Calculated properties

When TaNbSe in I4mm, No. 107 is calculated with DFT (LDA) (remark: doubtful: it includes the strain energy of another functional's geometry), the enthalpy of formation is -0.54 eV atom⁻¹.
When Y2SSe2 in R3m, No. 160 is calculated with DFT (LDA), the enthalpy of formation is -1.96 eV atom⁻¹.
We ran DFT-r2SCAN on LaAlSe3 in R-3c, No. 167 and found that its enthalpy of formation is -1.54 eV atom⁻¹.
We ran DFT-r2SCAN on HfAl2C2 in P3m1 (remark: doubtful: it includes the strain energy of another functional's geometry) and found that its enthalpy of formation is -0.28 eV atom⁻¹.
We ran DFT-r2SCAN on La4Ga3 in R-3 and found that its enthalpy of formation is -0.54 eV atom⁻¹.
We ran RPA@PBEsol on TiFe2Si in Fm-3m (remark: doubtful: it includes the strain energy of another functional's geometry) and found that its enthalpy of formation is -0.60 eV atom⁻¹.
When Ge6SnTe8 in R-3, No. 148 is calculated with r²SCAN+rVV10, the enthalpy of formation is -0.01 eV atom⁻¹.
We ran WC on Cs2TiWN4 in I-4 and found that its enthalpy of formation is -1.20 eV atom⁻¹.